Calculated properties

Cs₃AsO₄ (Pnma, no. 62) was studied in r²SCAN, where its m_e* (DOS) equals 0.45 m_0, its 300 K effective density of conduction-band states N_C equals 7.4e+18 cm⁻³, its energy separation to the next conduction band equals 0.69 eV, its hole mass equals 7.4 m_0, its m*_DOS,h equals 6.4 m_0 and its VB effective density of states at 300 K equals 4.1e+20 cm⁻³. Within r²SCAN, La₃Au₃Zn₈ (C2/m, no. 12) is found to have a volume-specific absorption cross-section σ_abs/V of a small sphere in H₂O (400–700 nm) of 19 μm²/μm³ and a volume-specific absorption cross-section σ_abs/V of a small sphere in H₂O (700–1350 nm) of 4.5 μm²/μm³. ordered PtIn₀.₅Ga₀.₅ (P2₁/m, no. 11) was studied in r²SCAN, where its density of electronic states at ε_F equals 0.24 per eV per atom. Ag₁₂GaAl₆ (R3̄, no. 148) was studied in r²SCAN, where its formation energy from the elements equals -0.01 eV/atom.